At the DFT (r2SCAN) level, Pb2Hg2S3Te (R3m) shows a volume of 32.5 Å³ per atom.
According to DFT (r2SCAN), Ga2Al4N3As3 (Cm) has a unit-cell parameter a of 18.63 Å, a b lattice parameter of 3.534 Å, a lattice parameter c of 6.167 Å, a crystallographic density Dx of 4.446 g/cm³, an average distance from each atom to its closest neighbor of 2.063 Å and a cell angle beta (conventional cell) of 109.0 °.
At the PET-OMat-S (machine-learned potential) level, Sr3Tl (P4/mmm) shows a lowest zone-centre optic mode frequency (negative when imaginary) of 43.96 cm⁻¹.
At the DFT-PBEsol level, La2BiO2 (I4/mmm) shows a formation energy from the elements of -2.76 eV atom⁻¹.
According to DFT-PBEsol, CrMoIr2 (P2/m) has a volume of 13.7 Å³ per atom.
According to r2SCAN+D3(BJ), SbP5 (#8) (-1.5% biaxial strain parallel to (001)) has a volume of 20.0 Å³ per atom.
At the TM level, RbMgAgTe2 (#119) shows a formation energy from the elements of -0.77 eV atom⁻¹.
At the hybrid DFT (HSE06) level, CaPdAs (P-6m2) shows a density of electronic states g(E) within roughly 0.2 eV on either side of the Fermi level of 0.342 states/eV per atom and an average band velocity magnitude at EF of 8.385 10⁵ m/s.